formula; space group; system; functional; remark; result
rhombohedral GaInZnO₄; R3m; substitutional lithium on the zinc site, ordered structure, -1 charge state, defect concentration 1×10²⁰ cm⁻³, 300 K, RTA, electron-phonon scattering neglected; r²SCAN + T-matrix and Boltzmann transport; "this method missed its lab check on dopants that give free carriers; the defect's scattering is probably a little low; the real, disordered material conducts heat much less well"; "50% accumulation frequency of the lattice thermal conductivity 1.6 THz; phonon mean free path ℓ at which the normalised accumulated κ is 50% 230 nm"
monoclinic RhNb; P2/m; -; RPBE; "not checked against measurements; the lattice has imaginary phonons at 295 K in one or more functionals"; "areal ballistic conductance for transport normal to the (111) plane 1.01 ×10¹⁵ S/m²; mean ballistic G/A, averaged over all planes 0.951 ×10¹⁵ S/m²"
CH₃CHO* → CH₂CHO* + H* on Ru(0001); -; -; RPBE//rev-vdW-DF2; -; "E_a from the adsorbed reactant 0.34 eV; transition-state energy referenced to the vapour-phase reactant 0.15 eV"
bare anatase TiO2(101); -; etch step CH3Cl(g) → CH3 (on 1 O) + Cl (on 1 Ti) (CH3Cl breaking its C-Cl bond), 1.16 nm² cell; rev-vdW-DF2//r²SCAN+rVV10; not checked against measurements; "intrinsic activation energy (relative to the adsorbed reactant) 1.51 eV; TS energy relative to separated reactants 1.00 eV; activation energy of the reverse reaction 1.65 eV; overall energy barrier (largest energy rise from any state to any later state) 1.51 eV"
CH₃CHC* → CH₂CHC* + H* on Co/Si-terminated CoSi(100); -; -; harmonic transition-state theory on RPBE//rev-vdW-DF2; -; "log10 k_fwd (s⁻¹) at 200 °C 5.1; log10 k_fwd (s⁻¹) at 300 °C 6.3; log10 k_fwd (s⁻¹) at 400 °C 7.3; log10 of the reverse rate constant in s⁻¹ at 300 °C, per site at unit coverages 9.2"
a vacancy of W in free-standing monolayer WSi2N4; -; -; HSE06; such values missed their lab check; "acceptor ionization energy (0/−1) 1.21 eV; acceptor level (0/−1) below E_c 1.43 eV; absolute (0/-1) transition level (vacuum level = 0) -4.27 eV; double acceptor level (−1/−2) above E_v 2.13 eV; double acceptor level (−1/−2) below E_c 0.50 eV; absolute (-1/-2) transition level (vacuum level = 0) -3.35 eV"
surface reaction Ti(NH₃)Br₃_ads → TiBr₃_ads + NH₃_ads at the N/Ti-terminated (100) surface of TiN; -; -; optB88-vdW//rev-vdW-DF2; this method puts whole depositions too far uphill; energy of reaction with all species adsorbed separately 0.27 eV
the gas-phase silylation CuCl + SiH2Cl2 → Cu(SiHCl2) + HCl; -; -; ωB97M-V//ωB97X-D3(BJ); not checked against measurements; ΔH‡ (298 K, singlet path, vs. separated reactants) 94.5 kJ/mol
the gas-phase reaction B(OSiMe3)3 → B(OSiMe3)2 + OSiMe3; -; -; a collision-limit estimate on CCSD(T)//PBE0-D3(BJ); not checked against measurements; "upper-limit estimate of log10(k_∞ / s⁻¹) at T = 200 °C -48.3; upper-limit estimate of log10(k_∞ / s⁻¹) at T = 300 °C -36.0; upper-limit estimate of log10(k_∞ / s⁻¹) at T = 400 °C -27.4"
gaseous Rh(CO)(NO); -; name: carbonyl(nitrosyl)rhodium; CCSD(T)//ωB97X-D3(BJ); not checked against measurements; "electron affinity at the fixed neutral geometry 0.58 eV; adiabatic EA 0.96 eV; VDE (anion) 1.56 eV"
HfSiO₄ film on the Si(001) substrate; -; "O atom (bonded to 3 Hf at 2.02 to 2.33 Å; 2.8 Å into the amorphous HfSiO4 from the interface) in a stack"; HSE06; one small model of the interface; ground-state intrinsic atomic orbital (IAO) charge on the oxygen atom -0.82 e
2×1-reconstructed Si₀.₅Ge₀.₅(100) surface, one H per dimer atom; -; etch step (*Si)2(*SiH)GeH + HCl(g) → (*Si)2GeHCl + *SiH2 (HCl breaking the Ge-Si dimer bond), bonded neighbors of one Ge in the initial state: H (1.54 Å), Si (2.40 Å), Si (2.41 Å), Si (2.44 Å), lateral cell area 1.22 nm²; HSE06-D3(BJ)//r²SCAN+rVV10; "not checked against measurements; one random arrangement of the alloy"; "adsorption energy of the unreacted molecule (negative = exothermic) -0.19 eV; product energy with respect to the separated reactants -0.64 eV"